When RuAl(110)/α-quartz SiO2(0001) CSL heterointerface (O-terminated SiO2) with interstitial B (one solute per 1.26 nm² of interface, lattice-matched at 10:6 surface cells with a 0° twist, mismatch strain of 1.1% and -1% taken up by SiO2) is calculated with DFT-r2SCAN (remark: not checked against measurements; an idealized interface, with no sites tried inside the SiO2; the partner has distorted; the fracture surfaces are metastable; a lower, rearranged form isn't counted; may not be fully relaxed; the host has moments that may be an artifact; the interface was relaxed in a higher electronic state; on the faces it's nearly two separate defects; the conductor would break within itself first; the bare oxygen-rich face may have a lower form), the free surface segregation energy, bulk RuAl interstitial site → RuAl fracture surface (negative when surface-bound) is -2.02 eV.
We ran RPBE//rev-vdW-DF2 on the reaction SiH3N(CH3)2* → N(CH3)2* + SiH3* on Si-terminated MnP-type RhSi(011) (axes b < a < c) precovered with 3.8 PF3 per nm² (simulation cell of 1.58 nm² in the surface plane) (remark: the layer rearranges into a higher form than its reference, and a lower one may exist; an adsorbed state may be short-lived; it may split as it lands; the barrier may be far too high, as the path may not begin at the reactant's lowest pose; only an estimate, as no saddle converged; the reactant is unbound in this method, so this means little) and found that its Ea from the adsorbed reactant is 0.38 eV.